Calculated properties

Task: estimate the r2SCAN meta-GGA result for In2GaAlAs4 (I-4).
Answer: density 5.106 g/cm³, mean distance to the nearest neighbour 2.506 Å, lattice constant a 5.896 Å, lattice constant c 11.71 Å and mean distance from the As site to its 4 nearest neighbours 2.550 Å

Q: What does HSE06 hybrid DFT give for Cs6Au2I3Br (C2)?
A: The density is 4.113 g/cm³, the mean distance to the nearest neighbour is 3.753 Å, the lattice constant a is 9.355 Å, the lattice constant b is 16.19 Å, the lattice constant c is 9.348 Å and the β of the conventional cell is 109.6 °.

Task: estimate the r2SCAN meta-GGA result for Al2TeS2 (Cc).
Answer: density 3.300 g/cm³, mean distance to the nearest neighbour 2.352 Å, lattice constant a 6.826 Å, lattice constant b 11.83 Å, lattice constant c 6.497 Å and β of the conventional cell 109.5 °

Task: estimate the r2SCAN meta-GGA result for Ti2NbCoIr2Al6 (Amm2).
Answer: density 7.567 g/cm³, mean distance to the nearest neighbour 2.585 Å, lattice constant a 6.947 Å, lattice constant b 4.089 Å, lattice constant c 12.27 Å and mean distance from Ti to its 12 nearest neighbours 2.852 Å

Task: estimate the r2SCAN meta-GGA result for Y3Cu2PdIn3 (P-62m).
Answer: density 7.327 g/cm³, mean distance to the nearest neighbour 2.860 Å, lattice constant a 7.585 Å, lattice constant c 3.843 Å, mean distance from Cu to its 9 nearest neighbours 2.942 Å and mean distance from Pd to its 9 nearest neighbours 2.877 Å

Q: What does HSE06 hybrid DFT give for MgZnSn2P3Sb (P1)?
A: The density is 4.347 g/cm³, the mean distance to the nearest neighbour is 2.490 Å, the lattice constant a is 5.904 Å, the lattice constant b is 5.964 Å, the lattice constant c is 7.176 Å and the mean distance from Zn to its 4 nearest neighbours is 2.484 Å.

Experiment gives WTe2 (orthorhombic, Pmn21) a density of 9.43 g/cm³ (298 K).
Q: What does r2SCAN+rVV10 give for tungsten ditelluride (WTe2) (C2/m)?
A: The density is 9.157 g/cm³, the mean distance to the nearest neighbour is 2.747 Å, the lattice constant a is 14.84 Å, the lattice constant b is 3.497 Å, the lattice constant c is 6.288 Å and the β of the conventional cell is 102.7 °.

Task: estimate the r2SCAN meta-GGA result for WPt3In2 (P4/mmm).
Answer: density 16.46 g/cm³, mean distance to the nearest neighbour 2.823 Å, lattice constant a 2.912 Å, lattice constant c 11.88 Å and mean distance from the Pt site to its 12 nearest neighbours 2.876 Å